Ga$_{3}$ZnNi$_{4}$La$_{2}$ (P-4m2) / SCAN+rVV10 / density of states within about 0.2 eV of the Fermi level 0.784 states/eV per atom
SnCe (P6$_{3}$/mmc) / hybrid DFT (HSE06) / density of states within about 0.2 eV of the Fermi level 0.475 states/eV per atom / mean Fermi velocity 2.628 10⁵ m/s
Fe2NiPd (P4/mmm) / DFT (PBEsol) / density of states within about 0.2 eV of the Fermi level 0.616 states/eV per atom / spin polarisation near the Fermi level -47.69 % / shear modulus (Hill average) 95.76 GPa / Young's modulus (Hill average) 248.3 GPa / elastic constant C11 270.4 GPa / elastic constant C12 183.2 GPa
Ta$_{3}$C (Cmcm), using the V$_{3}$C cell parameters / optB86b-vdW / density of states within about 0.2 eV of the Fermi level 0.404 states/eV per atom